Simulation summary

Task: estimate the DFT-r2SCAN result for a neutral Zn vacancy in Cu2ZnSiTeSe3 (space group P1).
Answer: vacancy-induced change in total magnetic moment 0.00 μB

Q: What does DFT-r2SCAN give for a neutral Y vacancy in YAg4Al2 (space group I4/mmm)?
A: The vacancy-induced change in total magnetic moment is 0.00 μB.

Q: What does DFT-r2SCAN give for a neutral O vacancy in MgZnSnO4 (space group Imma)?
A: The vacancy-induced change in total magnetic moment is 0.00 μB.

Q: What does r²SCAN+rVV10 give for a neutral Cd-site vacancy in Cd5OS4 (space group I-4)?
A: The vacancy-induced change in total magnetic moment is 0.00 μB.

Q: What does DFT-r2SCAN give for a neutral Ga-site vacancy in Sc6Ru7Ga16 (space group Fm-3m)?
A: The vacancy-induced change in total magnetic moment is 0.00 μB.

Task: estimate the DFT-r2SCAN result for a neutral Pd-site vacancy in YTi2Pd9 (space group P4/mmm).
Answer: vacancy-induced change in total magnetic moment 0.00 μB

Task: estimate the DFT-r2SCAN result for a neutral Al-site vacancy in Sr2FeAlO6 (space group P4/mmm).
Answer: vacancy-induced change in total magnetic moment 1.95 μB

Task: estimate the DFT-r2SCAN result for a neutral S-site vacancy in NaAsS2 (space group R-3).
Answer: vacancy-induced change in total magnetic moment 0.00 μB